## Zr4GaN2(130) in Cmcm
r2SCAN results
surface energy per unit area: 1.68 J/m^2

## SnMo2O8(011) in P2/c
r2SCAN results
surface energy per unit area: 0.35 J/m^2